First-principles data

crystal & space group & case & method & ⁶⁷Zn quadrupolar coupling constant C$_{Q}$ [MHz] & local spin population from Voronoi analysis [electrons] \\
\hline
InGaZnO$_{4}$ (indium gallium zinc oxide) & P2/m & Hf$_{In}$–Zn$_{Ga}$ pair, Ga and Zn ordered in rows, charge +1, spin 1/2, on the In site with 6 O at a mean 2.19 Å, about Cs symmetry, nucleus: Zn with 5 O at 1.96 to 2.20 Å, 2.05 Å from the atom with the most spin, mean of 2 alike & r²SCAN on HSE06 geometries & 15.1 & 0.004 \\
wurtzite ZnO & P6$_{3}$mc & N$_{O}$–S$_{O}$ pair, charge 0, spin 1/2, about Cs symmetry, nucleus: Zn with 3 O at 1.96 Å and 1 S at 2.29 Å, 5.22 Å from the atom with the most spin & PBEsol on HSE06 geometries & 14.4 & 0.019 \\